aqueous [CrF2(H2O)3] complex, square pyramidal, quintet | ωB97M-V/SMD//B3LYP-D4 with no outer waters | Wiberg bond index (WBI) between Cr and F: 0.37 | minimum Cr–water Wiberg bond order: 0.10 | largest Cr–O(water) Wiberg bond index: 0.24